crystal, space group, case, functional, remark, result
SrZrO3 (SZO), Pnma, "Bi_{Sr}, site fraction 1/8", PBE0, -, theoretical largest energy gap near the Fermi level 3.023 eV; theoretical electronic gap between occupied and empty levels 2.479 eV; M_tot per cell 1 μ_B
Hf4Co7Ge6, Im-3m, "Co-site vanadium (6-fold site), site fraction 1/14", GGA-PBEsol, -, "near-Fermi-level density of states (DOS, window half-width ≈ 0.4 eV) 0.517 states/eV per atom"
1T-tantalum disulfide, -, "I_{S}, dopant: I, 12.5%", HSE, -, "near-Fermi-level density of states (DOS, window half-width ≈ 0.4 eV) 0.429 states/eV per atom"
Y6MnAs2, P-62m, -, r²SCAN, -, magnetic moment 0.2 μ_B/atom
Fe4Ni5, I4/mmm, -, HSE, doubtful: it includes the strain energy of another functional's geometry, ΔE_f -0.2 eV atom⁻¹
Mg5In, Amm2, "(100) surface, 9.7 Å film", r2SCAN+SOC, doubtful: it includes the strain energy of another functional's geometry, γ_surf 0.7 J/m^2
In2Al3Sb5, Cm, "Ga_{In}, site fraction 1/6", HSE, doubtful: it includes the strain energy of another functional's geometry, substitutional energy 0.0 eV
ScIn4N5, I4/m, -, MACE-MPA-0 (machine-learned potential), without LO-TO splitting, highest optical phonon frequency at Γ 462 1/cm
Ba5P4, Cmce, "(001) surface, 16.7 Å film", mBEEF, -, electron affinity 1.3 eV
La2Ir5Ni5, Pmmm, "Pt_{Ir} (next to 4 Ir and 4 Ni), site fraction 1/10", HSE03, -, "near-Fermi-level density of states (DOS, window half-width ≈ 0.4 eV) 0.612 states/eV per atom"
Te2As2S, R-3m, -, rVV10, -, min. optical phonon freq. at Γ (imag. as negative) 39.58 1/cm
LiH2N, C2/c, "sheet, 3 layers", HSE06+D3, -, theoretical minimum direct energy gap 4.097 eV; directional harmonic mean hole mass ⟨1/m_h*⟩⁻¹ 0.975 m₀
Cs2GaH4F, P4/mmm, -, PBEsol+D3, -, theoretical energy gap 0.9 eV
La3IrIn3Sn2, P-62m, "Y_{La}, dopant: Y, 16.7%", OFR2, -, "near-Fermi-level density of states (DOS, window half-width ≈ 0.4 eV) 0.406 states/eV per atom"
SrCaTa2N2O4, Pm, -, TASK, -, electron effective mass 0.84 m₀
Cd3ZnS3Te, Pm, -, GGA-PBEsol, -, average distance from Cd to its 4 nearest neighbors 2.574 Å
RuPt2NiAl4, I4/mmm, -, GGA-PBEsol, -, "near-Fermi-level density of states (DOS, window half-width ≈ 0.4 eV) 0.337 states/eV per atom"
CrS2 (chromium disulfide), R3m, "free-standing 2D crystal, 1 monolayer", LAK, -, directional harmonic mean hole mass ⟨1/m_h*⟩⁻¹ 0.849 m₀
SrMgCu2Ga2 (11-20), P-3m1, d_slab = 4.3 Å, r²SCAN, -, "near-Fermi-level density of states (DOS, window half-width ≈ 0.2 eV) 0.302 states/eV per atom"
zircon-type scandium vanadate (110), -, d_slab = 12.0 Å, HSE, -, γ_surf 0.7 J/m^2
Na2ZnSnS4, I-42m, -, HSE, -, ΔE_f -0.9 eV atom⁻¹
Pt2S2SeTe, Cm, -, HSE12, "doubtful: the average over energy may be far from the value at the Fermi level itself, and can even change the other way", "near-Fermi-level density of states (DOS, window half-width ≈ 0.4 eV) 0.053 states/eV per atom"
BaHOBr (010), Pnma, d_slab = 10.8 Å, GGA-PBEsol, -, γ_surf 0.3 J/m^2
Pt7Ag6, R-3m, "(10-11) surface, 13.5 Å film", DFT-LDA, doubtful: it includes the strain energy of another functional's geometry, γ_surf 1.9 J/m^2